Computed values

PBEsol predicts that Ti2CN (R-3m, No. 166) (-0.8% uniaxial strain along [0001]) has a ⟨ε⊥⟩ of 0.190 %.

r2SCAN predicts that ordered PbSe0.5Te0.5 (R-3m, No. 166) (-1% biaxial strain in the (0001) plane) has a frequency of the lowest Γ-point optical mode (negative values denote imaginary frequencies) of 23.26 cm^-1.

revPBE+D3(BJ) predicts that anatase-type SnO2 (+1.2% biaxial strain in the (001) plane) has a low-frequency dielectric constant of 10.3. Experiment gives unstrained SnO2 (P42/mnm) a static permittivity of 9 (ceramic).

r2SCAN gives Cd3Br4Cl2 (P-1, No. 2) (-3.6% biaxial strain in the (100) plane, other dimensions held) a calculated Eg (direct) of 3.644 eV.

LDA predicts that MnPtNi6 (P4/mmm) has a magnetic moment of 0.67 μB per atom.

PBEsol predicts that CuHg3S4 (Pmm2, No. 25) has a volume of 22.9 Å3/atom.

r2SCAN+D4 gives Al6Se5S (Cm, No. 8) a hole effective mass mh* harmonically averaged over directions of 0.523 mₑ.

vdW-DF2 predicts that Rh3Co3Al2 (P-6m2, No. 187) has a formation energy from the elements of -0.30 eV atom⁻¹.

PBE predicts that cubic SrTiO3 (+2% uniaxial strain along [001]) has a calculated density of 4.920 g/cm³, a mean NN distance of 2.134 Å, a min. Ti–1NN distance of 1.962 Å, a maximum distance from Ti to its first-shell neighbors of 2.011 Å and a ⟨ε⊥⟩ of -0.458 %. Experiment gives unstrained SrTiO3 (isometric, Pm-3m) a density of 5.13 g/cm³ (single crystal).

PET-OMat-S (machine-learned potential) gives InGaAl2P4 (Pm) (Pm order with 62% unlike pairs) a volume of 22.2 Å3/atom.

PBEsol predicts that SC16 CuBr (at 4 GPa) has a calculated Eg (direct) of 0.227 eV. In the lab, CuBr (F-43m) at ambient pressure shows a band gap of 3.08 eV (direct).

PET-OMAD-S (machine-learned potential) predicts that ScGaO3 (R3c, No. 161) has a C44 of 78.18 GPa.

GFN1-xTB (tight binding) predicts that AlB3As4 (C2/m, No. 12) has a volume of 14.4 Å3/atom.

r2SCAN+rVV10 predicts that ordered In0.75Ga0.25Bi (P-43m, No. 215) has a DOS near EF (about ±0.2 eV) of 0.044 states/eV per atom.

r2SCAN+SOC predicts that SnSi5C6 (P3m1, No. 156) has a formation energy from the elements of -0.07 eV atom⁻¹.

PBEsol gives ThGeSe (I4/mmm, No. 139) a GH of 54.80 GPa, a Hill Young's modulus EH of 138.8 GPa, a C11 of 167.9 GPa, a C12 of 69.04 GPa, a C13 of 66.38 GPa and a C33 of 154.8 GPa.